r2SCAN meta-GGA gives CsKPdCl4 in Imma (remark: doubtful: it includes the strain energy of another functional's geometry) an energy of mixing from Cs2PdCl4 and K2PdCl4 in the P4/mmm structure of 10.90 meV/atom.